PBE0-D3(BJ)//ωB97X-D3(BJ) run on the gas-phase ion-pair formation e⁻ + Cu(NH2)(acac) → Cu(acac)⁺ + NH2⁻ + e⁻, acac: acetylacetonato (remark: not checked against measurements) finished: thermochemical threshold at 0 K = 9.42 eV
unimolecular rate theory on ωB97M(2)//PBE0-D3(BJ) run on gaseous CH3CH(CH3)NCHCH3, 10 Pa in 100 Pa of N2 (remark: the same calculation in ωB97M-V missed its lab check on main-group rates; faster routes may be missing) finished: upper bound on the total one-step unimolecular decomposition rate constant, as log10(k/s⁻¹), at 100 °C = -24.5, upper bound on the total one-step unimolecular decomposition rate constant, as log10(k/s⁻¹), at 200 °C = -15.0, upper bound on the total one-step unimolecular decomposition rate constant, as log10(k/s⁻¹), at 300 °C = -8.8, upper bound on the total one-step unimolecular decomposition rate constant, as log10(k/s⁻¹), at 400 °C = -4.5, temperature at which the maximum estimate of the total one-step unimolecular dissociation rate reaches 0.01 s⁻¹ = 475 °C
r2SCAN+rVV10 on rescaled rev-vdW-DF2 geometries run on Mo(100) with one top-layer Mo atom replaced by In (remark: the same calculation in rev-vdW-DF2 missed its lab check on pure metals) finished: ΔE for host + InH₃(g) → host with In in place of one Mo + 3/2 H₂(g) + Mo(s) = -3.74 eV, impurity segregation energy, E(this site) − E(same site type 4.6 Å deep) = -2.95 eV
rev-vdW-DF2//r2SCAN+rVV10 run on Si₀.₅Ge₀.₅(100)-2×1 with one H per dimer atom, post-adsorption of 4.9 HF/nm², removal of one surface atom as GeH2(g), simulation cell with a 1.23 nm² cross-section parallel to the surface (remark: not checked against measurements; a rebuilt layer, which a real surface needn't reach; an upper bound; one random arrangement of the alloy) finished: removal energy at the easiest site found, with any ligands taken from the surface = 2.65 eV
transition-state theory on optB88-vdW//r2SCAN+rVV10 (no better than guessing on published processes) run on pair of bare Ru(0001) and, as its reference, amorphous SiO₂ with 4.1 OH/nm², initial uptake of tricarbonyl(trimethylenemethane)ruthenium after the inhibitor N,N-dimethylaniline (100 Pa; a full layer wherever it stays), 10 Pa precursor partial pressure (remark: r2SCAN+rVV10 missed its lab check on sticking probabilities; first steps on ideal surfaces, not a film's selectivity; one patch of a glass that a learned potential made; the limits are for a further step that takes 1 s or no time; the reference surface relaxed to a lower form; the slab has a lower form; this approach missed its lab check on selectivity; uptake on Ru(0001) is rough) finished: lower limit of log_10[R_uptake(Ru(0001))/R_uptake(SiO₂)] at 250 °C = -8.1, lower limit of log_10[R_uptake(Ru(0001))/R_uptake(SiO₂)] at 350 °C = -6.7, upper bound of log_10(r_Ru(0001)/r_SiO₂), r = uptake rate, at 250 °C = -5.8, upper bound of log_10(r_Ru(0001)/r_SiO₂), r = uptake rate, at 350 °C = -2.8
LDA on r2SCAN+rVV10 geometries run on zero-bias MIM junction of FE Hf₀.₅Zr₀.₅O₂(001) (Pca2_1) with W(110) on both sides, 8 cation planes thick, ordered alloy, bcc W strained to fit the film, abrupt single-domain model, polarization counted from cubic fluorite, with Ti in place of all the outermost cations at its top interface, at the top electrode (remark: the same calculation in r2SCAN+rVV10 missed its lab check; includes any change in the interface's bonding) finished: n-type SBH difference between polarization states (away from minus toward the electrode) = -0.12 eV
PBEsol run on rutile stannic oxide, V_{O}-mediated Cl_{O} diffusion, path: the lowest for long-range travel, charge +3 (remark: not checked against measurements) finished: barrier height for migration = 1.66 eV
HSE06 (partly with r2SCAN force constants) + T-matrix and Boltzmann transport run on zinc-blende boron nitride, Ta substitutional on B (Ta_{B}), 1E20 defects/cc, defect charge +2, free-carrier scattering off (remark: the same calculation in r2SCAN missed its lab check on dopants that give free carriers; the defect's scattering is probably a little low; from a small supercell, whose images affect the defect strongly) finished: κ_L (300 K, boundary MFP 20 nm) = 55.2 W m-1 K-1, κ_L (300 K, boundary MFP 100 nm) = 127 W m-1 K-1, κ_L (300 K, boundary MFP 1000 nm) = 198 W m-1 K-1
r2SCAN+rVV10//rev-vdW-DF2 run on an adlayer of cod on Al-terminated θ-CuAl2(001), 1.83 nm² cell, cod: 1,5-cyclooctadiene (remark: not checked against measurements; the surface itself rearranges; a forced packing, past saturation) finished: ΔE_ads per adsorbate (mean, 3.8 nm^-2, negative = exothermic) = -0.74 eV
r2SCAN+rVV10 run on Ce-doped polar orthorhombic Hf₀.₅Zr₀.₅O₂ (Pca2₁) with Ce on 6.25% of cation sites, single-domain (111) epitaxial film at -1% in-plane biaxial strain, single Hf₁₅Zr₁₅Ce₂O₆₄ SQS, 1 ∥ long axis, 3 ∥ polarization defined relative to the fluorite phase (remark: not checked against measurements) finished: elastic constant C44 = 91 GPa, elastic constant C55 = 94 GPa, elastic constant C66 = 131 GPa
PBE0-D3(BJ)//ωB97X-D3(BJ) run on dissociative electron ionisation of isolated B(CF₃)₂ (products: B(CF₃), CF₃⁺, 2 e⁻) (remark: not checked against measurements) finished: thermochemical threshold at 0 K = 12.54 eV
r2SCAN+rVV10 run on freestanding ZrO₂ membrane with (112) faces and 8 cation layers, derived from the tetragonal P42/nmc polymorph, each surface loses 1 O per 37 Å² cell and gains 2 F per O lost, hkl referred to a 3.6 × 3.6 × 5.2 Å cell (remark: not checked against measurements; it may have no barrier to the lower form; only metastable) finished: diagonal component of the surface stress tensor along the 5.08 Å cell edge (tension positive) = -1.32 N/m, surface stress in the in-plane direction orthogonal to the 5.08 Å edge of the surface cell (positive values tensile) = 3.18 N/m, absolute off-diagonal component of the surface stress tensor, with one axis along the 5.08 Å cell edge = 0.64 N/m
RPBE ΔSCF on r2SCAN+rVV10 geometries run on clean (010) face of orthorhombic NiSi (Pnma, shortest axis b), O atom (in CO; bonded to C) of reacted Cr(CO)6 (split into C5CrO5 (on Ni and Si) and CO (on Ni)), adsorbate coverage of 0.89 per nm² (remark: its lab check passed, but had no case like this; the thin slab distorts; the surface is metastable, as it has a lower form; other products may be lower) finished: binding energy E_b of the oxygen 1s level with respect to the Fermi energy after calibration to one experimental line = 532.60 eV
r2SCAN run on indium(III) phosphide (space group #216), ordered alloy formed by replacing 1 out of every 8 P atoms with S, neutral In₈P₇S supercell, space group F4̄3m, (111)[112̄] shear, all other stress components relaxed finished: change in volume when sheared to 21% strain = -2.6 %, change in volume when sheared to 24.5% strain = -3.3 %, change in volume when sheared to 28% strain = -4.1 %, change in volume when sheared to 31.5% strain = -5.0 %, change in volume when sheared to 35% strain = -5.9 %, change in volume when sheared to 38.5% strain = -7.0 %
r2SCAN on HSE06 geometries run on wurtzite aluminum nitride (space group #186), Cl substitutional on N (Cl_{N}), charge +1, spin 1/2, about Cs symmetry, nucleus: Cl with 4 Al at 2.28 to 2.46 Å, part of the defect, 2.46 Å from the atom with the most spin (remark: the isotropic part lacks core polarization; in a test radical the isotropic part was over 25% off the all-electron value) finished: ³⁵Cl isotropic hyperfine coupling constant = -0.72 MHz, b(³⁵Cl) (with A∥ = a + 2b) = 0.14 MHz
HSE06 (partly with r2SCAN force constants) + T-matrix and Boltzmann transport run on zinc-blende gallium(III) phosphide (space group #216), N substitutional on P (N_{P}), with 1 × 10²⁰ cm⁻³ of charge-neutral defects (remark: the same calculation in r2SCAN missed its lab check) finished: mean phonon-defect scattering rate at 0.5 THz (mass perturbation only) = 0.00051 ns⁻¹, mean phonon-defect scattering rate at 1 THz (mass perturbation only) = 0.0086 ns⁻¹, mean phonon-defect scattering rate at 1.5 THz (mass perturbation only) = 0.048 ns⁻¹, mean phonon-defect scattering rate at 2 THz (mass perturbation only) = 0.18 ns⁻¹, mean phonon-defect scattering rate at 3 THz (mass perturbation only) = 1.8 ns⁻¹
transition-state theory on HSE06-D3(BJ)//r2SCAN+rVV10 run on a-HfO₂ with an OH site density of 6.7 sites/nm², HfCl4 adsorbed on a full inhibitor layer of ethanethiol (bound by EtSH + OH* → C2H5S* + H2O; 3.3 per nm²), supercell area 1.19 nm², p_gas = 10 Pa (remark: not checked against measurements; one patch of a glass that a learned potential made; with estimated vibrations) finished: base-10 logarithm of the equilibrium fractional coverage of the intact adsorbate at 250 °C, without reactions = 0.0
ωB97M-V//ωB97X-D3(BJ) run on gaseous MoF2(OH)⁻, triplet, anion of: difluoro(hydroxo)molybdenum (remark: a ground state's spin is unsure) finished: electronic energy difference E(quintet) − E(triplet) = 0.06 eV
HSE06 run on magnesia (space group #225), vanadium substitutional on Mg finished: minimum V–O interatomic distance in charge state +3 = 1.89 Å, magnitude of the V displacement from its lattice site for defect charge +3 = 0.00 Å, minimum V–O interatomic distance in charge state +2 = 1.90 Å, magnitude of the V displacement from its lattice site for defect charge +2 = 0.00 Å, minimum V–O interatomic distance in charge state +1 = 2.03 Å, magnitude of the V displacement from its lattice site for defect charge +1 = 0.00 Å
rev-vdW-DF2 run on Ta(HI)NI₂(ads) on nitrogen-terminated ε-TaN(101̄1) (remark: some starts fell apart, so it may be short-lived) finished: Bader net charge Q_ads = -0.75 e, change in work function due to adsorption of one adsorbate per 1.12 nm² = -0.82 eV, highest adsorbate normal-mode frequency (harmonic approximation) = 1846 1/cm
rev-vdW-DF2 run on surface reaction CH₃F_ads → CH₃_ads + F_ads on NiAl(110), Al/Ni termination (remark: this method missed its lab check) finished: E_TS − E_IS, with the adsorbed reactant as initial state = 0.70 eV, transition-state level on the energy profile, with the gas-phase reactant as zero = 0.45 eV
HSE06 run on atomistic model 3 of SiO₂ on the (001) surface of silicon, O atom (bonded to 2 Si at 1.63 to 1.64 Å with an angle of 131°; 5.3 Å from the defect's centre; 1.6 Å into the amorphous SiO2 from the interface) at a regular Si-Si bond with added F (charge +1; 0.6 Å into the Si from the interface) in a stack (remark: one small model of the interface; the passivant doesn't stay bonded at the defect; the named bond stays whole, and another breaks) finished: ground-state intrinsic atomic orbital (IAO) charge on the oxygen atom = -0.90 e
r2SCAN+rVV10 run on CuCl₂(s) (space group C2/m), etch reaction CuCl2(s) + 2 Hdmae(g) → Cu(dmae)2(g) + 2 HCl(g) (dmae = 2-dimethylaminoethoxide) finished: overall reaction energy per atom removed = 1.89 eV
r2SCAN ΔSCF run on a-Ga-Zn-O (cation ratio Ga:Zn = 2:1), nearest metal to an H on metal at an O vacancy holding one H (charge -1; with two electrons trapped on metals) (remark: not checked against measurements; a learned potential made the glass; most sites are probably less stable than at charge +1) finished: 1σ spread of the Ga 2p core-level binding-energy shift over 4 sites where that atom is Ga = 0.40 eV
r2SCAN run on Si dangling bond back-bonded to three O atoms near the interface of SiO₂ on Si₀.₅Ge₀.₅(001) strained to Si, 3.6 Å into the amorphous SiO2 from interface 2, total charge +1, reaction: Si-H + H on an anion → bare Si + H2 (remark: one path at one site in one model; the same calculation in HSE06 missed its lab check) finished: relative IS energy (reference: neutral dangling bond alone + H₂ gas + hole at E_v of Si₀.₅Ge₀.₅) = 0.12 eV, saddle-point energy referenced to the lone neutral dangling bond, a free H₂ molecule and a hole at the Si₀.₅Ge₀.₅ VBM = 0.81 eV, E_final − [E(isolated DB⁰) + E(H₂, gas) + E(h⁺ at Si₀.₅Ge₀.₅ VBM)] = 0.49 eV
r2SCAN + SOC run on Ga₆La (space group #125), r2SCAN-relaxed structure finished: v_F (Fermi-surface average) = 9.15 ×10⁵ m/s
r2SCAN run on AlN with dual cation substitution by Zn (25%) and Ti (25%) in the layered-hexagonal (h-BN-type) phase, layers held planar, no applied stress, one SQS realization with cell contents Al₂₄Zn₁₂Ti₁₂N₄₈ (remark: not checked against measurements) finished: a lattice parameter = 3.376 Å, c lattice parameter = 4.286 Å
rev-vdW-DF2 run on SiCl₂I₂* → SiClI₂* + Cl* on the Si-terminated Mo₃Si(110) surface (remark: this method missed its lab check; the barrier may be too low, as DFT didn't follow the whole path) finished: E_TS − E_IS, with the adsorbed reactant as initial state = 0.38 eV, transition-state level on the energy profile, with the gas-phase reactant as zero = -1.77 eV
scalar-relativistic r2SCAN run on isolated system of one neutral phosphorus atom and one neutral tellurium atom, pair potential normalized to the Coulomb repulsion of the bare nuclei, lowest electronic state obtained (remark: not checked against measurements) finished: screening function χ at an internuclear separation of 1.2 Å = 0.00658, screening function χ at an internuclear separation of 1.3 Å = 0.00476, screening function χ at an internuclear separation of 1.4 Å = 0.00331, screening function χ at an internuclear separation of 1.5 Å = 0.00217, screening function χ at an internuclear separation of 1.6 Å = 0.00129, screening function χ at an internuclear separation of 1.8 Å = 0.000154
HSE06 on r2SCAN geometries run on amorphous In-Ga-Zn-O (In:Ga:Zn = 1:4:1), O atom (bonded to 2 Ga and 1 Zn at 1.85 to 1.94 Å), defect-free, melt-quenched sample 2 (remark: such values missed their lab check; a learned potential made the glass) finished: ¹⁷O quadrupolar coupling constant C_Q = 4.40 MHz
transition-state theory on r2SCAN+rVV10 run on amorphous Si₃N₄ surface with 4.3 NH₂ nm⁻² and 4.3 NH nm⁻², chlorotrimethylsilane adsorbed, cell footprint 1.16 nm² (remark: not checked against measurements; one patch of a glass that a learned potential made; the slab has a lower form) finished: molecular desorption activation energy from the local Arrhenius slope at 250 °C = 0.44 eV, lg(A/s⁻¹) for desorption of the undissociated molecule, T = 250 °C = 16.1, 150 °C rate constant for desorption as the intact molecule, as log10(k/s⁻¹) = 10.8, 250 °C rate constant for desorption as the intact molecule, as log10(k/s⁻¹) = 11.8, 350 °C rate constant for desorption as the intact molecule, as log10(k/s⁻¹) = 12.5, 450 °C rate constant for desorption as the intact molecule, as log10(k/s⁻¹) = 12.9
r2SCAN+rVV10 run on wurtzite Zn₀.₆₇Mg₀.₃₃O doped with In (8.33% of cation sites), charge-compensated by cation vacancies (4.17% of cation sites), no applied stress, one SQS realization with cell contents Zn₂₆Mg₁₆In₄O₄₈ finished: mean basal-plane Born effective charge of O (⊥ c) = -1.97 e, mean Born dynamical charge of O along [0001] or [001] (c axis) = -2.06 e